PbSi2Ge3 (I-4m2) was studied in PBE (remark: without LO-TO splitting), where its highest-frequency Γ mode without LO–TO splitting equals 360 cm-1.

the indium aluminum nitride InAl2N3 (Cm) was studied in PBEsol (remark: doubtful: it includes the strain energy of another functional's geometry), where its E_form equals -0.92 eV/atom.

The point defect N_{O} (site 1 of 2) in ordered Hf0.5Zr0.5SiO4 (I-4m2) (4.17% N) was studied in PBE, where its net spin magnetic moment per cell equals 1 μB.

Within optB88-vdW, a neutral W vacancy (site 3 of 3) in W3MoS8 (Pmm2) (24-atom cell, from the pure elements) (remark: doubtful: it includes the strain energy of another functional's geometry) is found to have a ΔE_f of 5.99 eV.